Relaxed structures from a DFT study of interstitial C near the interface of amorphous Al2O3 on amorphous InGaZn4O7

They can include metastable forms and reference structures, such as a clean host or a free molecule. Learned potentials proposed many of the starting structures, and made any amorphous part.

A periodic cell (Al104CGa22In22O310Zn88), relaxed in HSE06:
547
Lattice="11 11 0 -11 11 0 0 0 25.5228" pbc="T T T"
Zn 3.518 4.359 0.044
Al 3.554 12.336 0.042
Zn 3.541 15.377 0.047
O -2.458 7.751 0.14
Ga -4.201 11.591 0.227
Zn 0.419 12.372 0.194
O -5.53 14.861 0.16
O 5.51 14.904 0.175
O -2.444 18.785 0.187
Zn 0.558 1.31 0.252
Al -0.331 4.587 0.369
Zn 2.213 7.019 0.412
Zn -0.507 7.88 0.42
Zn -5.887 8.735 0.367
Zn 5.075 8.655 0.379
Al -0.312 15.615 0.372
Zn 2.254 17.988 0.352
Zn -0.478 18.923 0.438
O -4.013 9.762 0.512
Ga 6.6 11.513 0.5
O 6.978 9.745 0.575
In -3.451 5.834 0.655
O -7.794 8.859 0.745
In -3.422 16.868 0.694
O 3.181 8.867 0.773
O 2.985 5.611 1.411
O -4.991 7.235 1.393
O 6.011 7.221 1.435
Zn 8.597 13.293 1.419
O 2.99 16.622 1.424
O -7.116 12.914 1.645
Zn -2.35 13.512 1.584
O 3.917 12.871 1.691
O -0.588 1.568 1.854
O -4.187 12.405 1.961
O -0.443 12.624 2.022
O -3.231 3.998 2.056
O -0.151 4.5 2.149
O 0.876 7.602 2.093
In -3.25 8.496 2.065
In 7.745 8.498 2.124
O 6.842 12.381 2.099
O 0.872 18.637 2.087
O -3.3 15.115 2.163
O -0.166 15.548 2.166
In -5.323 14.192 2.252
In 5.708 14.219 2.264
Zn 4.457 6.52 2.377
Zn -6.534 6.551 2.352
O -2.339 6.621 2.533
Zn 1.367 5.703 2.589
Zn -8.632 8.935 2.596
Zn 2.369 8.917 2.63
Zn 1.365 16.743 2.583
O -2.287 17.674 2.598
Zn 10.733 10.919 2.846
O -1.461 9.391 2.944
Zn -0.258 10.935 2.862
O -9.322 10.716 2.972
Ga -7.961 11.984 3.013
O -1.476 20.41 2.968
O 1.708 10.68 3.112
Ga 3.055 11.98 3.077
Zn 0.323 2.803 3.18
Zn 0.394 13.858 3.241
O 4.855 4.88 3.315
O 4.88 15.911 3.304
Zn -0.515 7.722 3.532
Zn -0.524 18.727 3.523
In -2.058 4.855 3.626
O -7.211 7.935 3.602
O 3.799 7.919 3.62
O -4.051 9.587 3.61
O 6.95 9.608 3.654
Zn -4.674 11.622 3.705
In -2.031 15.899 3.688
O 2.172 2.464 3.797
O -6.597 11.028 3.776
O 4.419 11.043 3.859
Zn 6.316 11.673 3.866
O 2.225 13.467 3.871
Zn -5.733 8.977 4.421
Zn 5.278 8.966 4.448
O -5.483 13.524 4.356
O 5.566 13.578 4.364
O 1.96 5.472 4.454
O 1.964 16.488 4.457
In 3.436 3.865 4.647
Ga -2.365 10.016 4.588
Ga 8.637 10.03 4.615
O -0.801 3.412 4.705
O -0.774 14.454 4.745
In 3.465 14.9 4.653
Zn -5.235 5.755 4.826
O 10.281 11.181 4.819
Zn -5.238 16.726 4.833
O 0.926 8.379 4.866
O -0.726 11.134 4.855
O 0.916 19.401 4.85
O -1.034 6.32 5.016
Zn 2.612 7.321 5.083
O -1.033 17.348 5.077
Zn 2.607 18.346 5.067
Zn 1.034 10.323 5.234
O -3.414 5.047 5.275
Zn -10.018 10.327 5.316
O -3.354 11.442 5.299
O -3.418 16.042 5.31
O 7.672 11.45 5.368
O -4.649 7.403 5.561
O 6.341 7.384 5.562
Zn -6.702 11.558 5.646
In 0.383 4.848 5.743
Zn 4.265 11.499 5.74
O -2.08 8.636 5.775
In 0.408 15.869 5.778
O -2.088 19.662 5.818
Zn -1.574 1.58 5.941
Ga -2.876 6.878 5.904
Ga -2.886 17.891 5.935
Zn -1.578 12.534 5.951
O -6.35 15.644 6.087
O 4.667 15.677 6.093
O -5.968 9.775 6.182
O 5.077 9.757 6.214
O 2.421 11.246 6.241
O -8.549 11.279 6.178
In -4.546 14.225 6.168
In 6.46 14.249 6.188
In -0.26 7.95 6.593
In -0.255 18.954 6.593
O 1.811 3.607 6.679
O 1.828 14.619 6.709
O 3.259 18.738 6.84
O 3.251 7.734 6.854
Zn -4.386 10.826 6.866
Zn 6.631 10.818 6.918
Zn 1.531 1.682 7.028
O -5.622 12.479 7.016
O 5.382 12.481 7.034
Zn 1.526 12.697 7.038
O -2.814 13.446 7.142
Zn 5.326 8.139 7.235
Zn -5.645 8.159 7.221
O 8.197 13.486 7.154
O 0.56 6.175 7.425
Zn -8.131 9.632 7.38
O 0.77 20.528 7.413
O 0.756 9.469 7.491
Zn 2.792 9.599 7.457
O 0.572 17.2 7.45
O -0.283 1.49 7.606
O -0.284 12.488 7.619
O -2.262 6.921 7.727
O -2.27 17.921 7.751
Zn 4.698 5.125 7.972
Zn 4.697 16.145 7.98
Zn 2.328 6.8 8.244
O -4.73 15.053 8.186
O 6.263 15.062 8.202
Zn 2.347 17.818 8.242
O -4.245 9.656 8.404
Ga 1.978 3.848 8.534
O -5.384 6.783 8.538
O 5.609 6.767 8.543
O 6.768 9.665 8.457
Zn -1.286 2.872 8.559
Zn 0.059 10.837 8.649
Zn -6.757 12.2 8.566
Zn 4.243 12.195 8.588
Zn -1.294 13.87 8.552
Ga 1.99 14.854 8.561
Zn 0.061 21.838 8.639
Zn -3.677 5.644 8.837
Zn -4.003 13.373 8.796
Zn 6.998 13.382 8.807
Zn -3.679 16.637 8.835
O -7.146 10.318 8.925
O 3.847 10.313 8.941
O -8.432 13.135 8.902
O 2.573 13.139 8.929
Zn -0.741 5.733 8.964
Zn -0.74 16.736 8.978
O 3.128 5.131 9.119
In -2.686 8.534 9.12
In 8.325 8.528 9.148
O 3.137 16.144 9.137
O -2.198 15.474 9.349
O 0.409 4.022 9.434
O -2.201 4.481 9.356
O 0.412 15.035 9.444
O -1.486 10.126 9.686
O 9.525 10.13 9.693
O 2.383 7.735 9.874
O -5.309 12.411 9.93
O 5.694 12.414 9.943
O 2.36 18.75 9.87
Zn -5.298 10.25 10.07
Zn 5.707 10.251 10.1
O -2.436 13.046 10.078
O 8.569 13.049 10.083
O -0.519 7.118 10.29
O -9.818 10.968 10.253
O 1.18 10.963 10.268
O -0.535 18.133 10.297
O -3.446 7.11 10.411
Zn -5.457 7.287 10.403
Zn 5.537 7.284 10.405
O -3.454 18.1 10.425
In -8.144 9.621 10.681
In 2.858 9.615 10.701
Ga -2.425 11.371 10.811
Ga 8.581 11.374 10.819
In -8.848 12.695 10.979
In 2.151 12.689 10.996
Ga -2.568 3.682 11.116
Ga 1.116 7.258 11.082
Ga -2.569 14.679 11.11
Ga 1.105 18.267 11.086
Zn 3.487 5.104 11.226
O -6.232 8.852 11.239
Zn 3.483 16.108 11.238
O 4.774 8.849 11.254
O -3.809 10.368 11.341
Zn 0.414 4.402 11.397
Zn -0.211 9.958 11.4
O 7.196 10.382 11.367
Ga -5.588 13.469 11.395
Ga 5.413 13.469 11.408
O -4.386 14.89 11.364
O 6.615 14.89 11.37
Zn 0.413 15.404 11.405
Zn -0.203 20.971 11.4
O -7.286 14.182 11.509
O 3.716 14.185 11.539
Zn -2 6.959 11.722
Zn -2.009 17.96 11.739
O -7.516 11.317 11.818
O 3.488 11.315 11.832
O -1.393 4.932 11.857
O -6.044 6.149 11.946
O 4.955 6.142 11.949
O -1.399 15.931 11.855
O 1.727 5.763 12.066
O 1.211 8.811 12.057
O 1.719 16.772 12.067
O 1.209 19.821 12.058
O 0.737 2.654 12.163
O -1.207 11.418 12.165
O 9.804 11.427 12.171
O 0.731 13.654 12.165
O -1.581 8.648 12.659
O -1.588 19.653 12.666
Zn -4.526 5.298 12.784
Zn -4.523 16.295 12.783
O -2.533 2.633 12.902
O -2.534 13.627 12.893
Zn 4.741 7.848 12.984
Zn -6.274 7.856 12.974
Zn -3.248 9.58 13.012
Zn 7.754 9.585 13.032
Ga -0.805 1.971 13.127
O -5.368 12.626 13.134
O 5.636 12.62 13.143
Ga -0.809 12.962 13.121
Al -6.885 11.532 13.418
Al 4.119 11.531 13.432
O -2.999 6.233 13.616
O -2.998 17.233 13.625
Zn 0.035 8.57 13.702
Zn 0.03 19.581 13.702
Zn -1.331 5.287 13.806
Zn -1.332 16.279 13.806
O 3.023 7.528 13.895
O 3.012 18.534 13.894
Al 2.028 6.064 14.033
Al 2.011 17.071 14.045
Zn 1.57 2.692 14.148
O -4.658 8.327 14.093
O 6.342 8.316 14.12
Ga -3.879 13.41 14.117
Ga 7.115 13.418 14.12
Zn -6.682 14.243 14.072
Zn 4.298 14.255 14.063
O 2.744 4.426 14.242
Zn 1.56 13.686 14.16
O 2.718 15.427 14.244
O 0.23 17.669 14.247
O 0.249 6.661 14.251
O -6.774 9.986 14.339
O 4.23 9.982 14.35
O -7.815 12.659 14.286
O 3.185 12.659 14.295
O -4.807 15.057 14.341
O 6.177 15.059 14.338
O 0.189 1.256 14.441
O -0.447 3.742 14.396
O 0.193 12.237 14.423
O -0.459 14.732 14.404
O -3.784 10.635 14.603
O 7.216 10.622 14.626
O 1.25 9.621 14.855
O 1.242 20.635 14.854
Al -3.444 7.311 14.97
Al -8.143 8.922 14.954
Al 2.865 8.913 14.958
Al -3.429 18.309 14.983
Al -5.206 9.757 15.24
Al 5.791 9.75 15.264
Al -10.629 11.006 15.574
Al 0.373 10.995 15.564
O -1.98 7.814 15.846
O -3.2 12.874 15.772
O 7.794 12.879 15.774
O -1.965 18.832 15.853
O 4.367 5.681 16.02
O 1.855 5.995 16.013
O -1.281 10.408 15.954
O 9.718 10.428 15.983
Al -2.868 11.167 15.977
Al 8.125 11.173 15.994
O 4.334 16.675 16.013
O 1.825 17.007 16.008
Al -0.232 3.768 16.111
Al 2.986 4.421 16.148
Al 0.222 6.684 16.069
Al -0.244 14.777 16.119
Al -5.094 15.758 16.058
Al 5.883 15.764 16.053
Al 0.189 17.706 16.069
O -4.208 6.366 16.22
O -6.404 14.232 16.16
O 4.584 14.233 16.16
Al 2.96 15.418 16.151
O 1.502 3.261 16.268
O 1.487 14.25 16.268
O -4.155 17.355 16.255
O -0.887 5.413 16.593
O -7.823 8.408 16.597
O 3.187 8.394 16.602
O 5.323 11.15 16.563
O -5.677 11.164 16.556
O -0.906 16.421 16.595
O -4.648 8.889 16.686
O 6.341 8.881 16.713
O -3.604 4.152 16.966
Al -1.265 8.943 16.951
O -3.605 15.137 16.974
Al -1.273 19.962 16.977
O 0.335 8.168 17.065
O -10.08 11.542 17.074
O 0.904 11.532 17.068
Al -6.152 12.783 17.131
Al 4.831 12.77 17.11
O 0.327 19.19 17.073
O -1.14 2.861 17.243
O -1.153 13.866 17.247
Al 3.514 6.482 17.401
Al 3.479 17.474 17.399
Al 1.625 2.006 17.533
Al -2.458 5.367 17.528
Al 1.612 12.993 17.536
Al -3.036 13.524 17.527
Al 7.952 13.535 17.52
Al -2.48 16.374 17.529
O -3.27 10.986 17.716
O 7.722 10.99 17.731
Al -4.61 7.439 17.776
Al 6.415 7.449 17.811
Al 1.921 8.627 17.836
Al 1.918 19.644 17.833
O 3.104 4.7 17.941
O 3.279 12.52 17.943
O 3.055 15.71 17.936
Al -4.933 10.233 17.953
Al 6.067 10.231 17.983
O -7.713 12.547 17.957
O -4.828 13.342 18.223
O 6.159 13.328 18.201
O -6.001 6.538 18.43
O 5.019 6.549 18.451
O -3.248 6.58 18.557
O 2.414 7.164 18.627
O -1.508 9.402 18.645
O -3.23 17.589 18.59
O 2.395 18.18 18.623
O -1.544 20.409 18.675
O -8.782 10.024 18.845
O 2.216 10.01 18.84
O 1.113 2.943 18.936
O 1.085 13.929 18.93
O -5.09 8.815 19.047
Al -0.813 3.056 19.085
O -1.836 4.562 19.079
O 5.981 8.81 19.091
O -2.205 12.864 19.085
O 8.774 12.888 19.074
Al -0.809 14.069 19.089
O -1.854 15.559 19.084
Al -2.064 11.097 19.219
Al 8.914 11.125 19.236
O 5.074 11.117 19.329
O -5.924 11.165 19.31
Al -7.692 11.347 19.258
Al 3.315 11.326 19.25
Al 2.527 4.179 19.48
Al 2.498 15.174 19.491
Al 5.727 14.072 19.72
Al -5.2 14.061 19.775
O -4.554 4.665 20.048
Al -1 8.475 20.04
O 1.153 5.27 20.09
Al -2.831 5.598 20.136
Al -5.827 5.89 20.061
Al 5.201 5.913 20.086
O 0.729 8.382 20.136
O 3.933 14.092 20.104
O -4.537 15.677 20.086
O 1.118 16.28 20.07
O 0.702 19.405 20.142
Al -1.025 19.49 20.073
O -0.319 11.223 20.232
O 10.635 11.236 20.245
O -6.972 14.019 20.176
Al -2.814 16.609 20.157
Al 2.017 6.957 20.334
Al 1.997 17.942 20.329
O -1.688 6.975 20.439
Al -9.855 10.139 20.403
Al 1.172 10.123 20.417
Al -6.013 8.578 20.535
O -3.265 10.651 20.493
O -1.673 17.974 20.489
O 3.584 5.522 20.642
Al 5.04 8.624 20.576
O 7.734 10.801 20.559
O 3.553 16.554 20.629
Al -4.903 11.225 20.798
O -8.619 11.438 20.77
O 2.428 11.402 20.783
O -0.477 2.995 20.917
Al 6.082 11.329 20.867
O -0.491 14.045 20.924
O -7.734 8.299 20.958
O 3.31 8.308 20.974
O -4.648 13.009 21.09
O 5.89 13.053 21.149
O -5.167 7.123 21.161
O 5.849 7.139 21.204
Al 0.563 4.309 21.403
Al 0.562 15.355 21.432
O -1.457 9.148 21.624
O -5.784 9.934 21.606
Al -0.291 12.428 21.611
O -1.509 20.174 21.649
Al -0.281 1.396 21.659
O 5.284 9.966 21.667
Al 4.241 13.624 21.849
Al -7.154 13.771 21.945
O 2.223 3.692 22.021
O -2.575 5.498 22.008
O 2.179 14.754 22.047
O -2.623 16.508 22.045
O 1.848 6.623 22.136
O 1.811 17.621 22.133
Al -1.974 7.263 22.167
Al -2.6 10.433 22.196
Al 8.384 10.479 22.225
O -1.925 12.159 22.232
Al -1.98 18.271 22.21
O -10.096 10.097 22.346
O 0.944 10.041 22.353
Al 3.299 5.395 22.525
O 9.211 12.121 22.52
Al -3.512 12.879 22.47
Al 3.273 16.322 22.501
Al -8.683 11.315 22.564
Al 2.308 11.328 22.576
Al -8.041 8.05 22.729
O 3.936 12.131 22.749
O -7.049 12.168 22.651
Al 2.969 8.09 22.751
O -6.303 15.095 22.816
O 4.712 15.075 22.807
O 1.036 1.635 22.919
O -4.219 11.281 22.863
O 1.01 12.621 22.892
O -0.16 4.694 22.986
O -3.383 7.886 22.969
O 7.631 7.91 23.032
O 6.814 11.314 22.996
O -0.218 15.792 22.979
O -6.802 6.819 23.135
Al -5.044 7.197 23.058
Al 5.974 7.216 23.101
O 4.21 6.848 23.17
O -0.56 7.429 23.24
Al -0.396 9.258 23.347
Al -5.957 10.543 23.33
O -0.568 18.488 23.274
Al -2.04 4.548 23.35
O -7.766 9.859 23.442
Al 5.037 10.568 23.385
O -3.485 14.349 23.417
O 7.545 14.368 23.409
Al -2.039 15.567 23.384
Al -0.404 20.305 23.369
O 3.236 9.844 23.484
Al 7.878 12.646 23.55
Al 0.842 6.344 23.666
Al 0.817 17.349 23.662
Al 1.552 3.282 23.797
O -2.067 9.877 23.819
Al 1.634 14.276 23.783
O 8.945 9.946 23.891
O -5.257 8.862 24.039
Al -4.997 15.221 24.029
Al 6.027 15.21 24.004
O 2.26 5.07 24.053
O 5.748 8.866 24.093
O 2.285 16.104 24.081
O -4.474 5.869 24.195
O 1.946 7.844 24.219
O -4.483 16.872 24.236
O 1.933 18.878 24.201
Al -3.33 8.861 24.512
Al 7.682 8.897 24.561
O -7.99 13.726 24.659
O 3.043 13.731 24.713
O -1.398 12.038 24.877
Al -8.886 9.578 24.981
Al 2.081 9.582 24.997
O -5.945 11.433 24.994
O -1.926 4.741 25.122
O 0.271 9.464 25.053
O 5.001 11.407 25.085
O -1.934 15.78 25.145
O 0.292 20.548 25.068
O 0.396 3.153 25.177
O 0.478 14.251 25.162
O 7.989 12.467 25.273
O 0.345 6.135 25.423
O -8.822 11.333 25.443
O 0.345 17.177 25.428
O 2.096 11.335 25.473
Al -7.37 12.358 25.511
C -2.37 12.473 25.46
